Simulation summary

## NbBiPb2O6 (space group Pmm2, #25), at 2 GPa
r²SCAN+rVV10 results
remark: doubtful
hole mass (harmonic mean over directions): 1.385 m_e